DFT results

crystal & space group & method & calculated onset–gap separation (E_onset − E_gap) [eV] & threshold energy for direct absorption of 10 per micrometer [eV] & coefficient of direct absorption for 589 nm light [per μm] & limiting efficiency of a 0.5-micrometre-thick solar cell based on the direct absorption spectrum [%] \\
\hline
Fe₇Pb₇F₃₄ & P-1, No. 2 & r2SCAN+U shifted to the HSE06 gap & 2.09 & 5.36 & 0.00 & 0.4 \\
K2BaNpS4 & P2/m & r2SCAN+rVV10 shifted to the HSE06 gap & 0.36 & 3.20 & 0.00 & 8.2 \\
RhSi3As2 & P1 & r2SCAN shifted to the HSE06 gap & 0.46 & 1.66 & 28 & 19.3 \\
C₁₀H₁₂N₆O & C2/c, No. 15 & r2SCAN+rVV10 shifted to the HSE06 gap & 0.54 & 3.15 & 0.00 & 2.4 \\
Cd₂PoSe & P-4m2, No. 115 & r2SCAN+rVV10 shifted to the HSE06 gap & 0.04 & 2.28 & 8.7 & 15.1 \\
NiBi₂YO₆ & R3, No. 146 & r2SCAN+U shifted to the HSE06 gap & 0.12 & 1.26 & 8.5 & 23.2 \\
SnPbHg₂Cs₄ & Amm2, No. 38 & r2SCAN shifted to the HSE06 gap & 0.05 & 1.46 & 66 & 22.8 \\
MnGeOSe & P21/c & r2SCAN shifted to the HSE06 gap & 0.18 & 2.58 & 0.048 & 17.1 \\
NpCCl & C2/m, No. 12 & r2SCAN+rVV10 shifted to the HSE06 gap & 0.07 & 0.69 & 46 & 11.9 \\
ZnBi₂S₄ & C2/m, No. 12 & r2SCAN shifted to the HSE06 gap & 0.24 & 2.73 & 0.00 & 15.4 \\
GaRb₂As₂ & P2₁/c, No. 14 & r2SCAN+rVV10 shifted to the HSE06 gap & 0.14 & 2.17 & 5.5 & 24.6 \\
IrNa₃Cl₇ & Cm, No. 8 & r2SCAN+rVV10 shifted to the HSE06 gap & 0.12 & 2.20 & 0.013 & 20.4 \\
MnWO4 & P21/c & r2SCAN+U shifted to the HSE06 gap & 0.63 & 2.56 & 2.1 & 18.5 \\
MgCuCeS₃ & P2₁/m, No. 11 & r2SCAN shifted to the HSE06 gap & 0.07 & 2.04 & 7.4 & 26.4 \\
CeHTe & P6₃/mmc, No. 194 & r2SCAN shifted to the HSE06 gap & 0.04 & 2.78 & 0.00 & 9.3 \\
MgNiMnO₉P₂ & Pnma, No. 62 & r2SCAN+U shifted to the HSE06 gap & 0.90 & 4.26 & 0.00 & 5.0 \\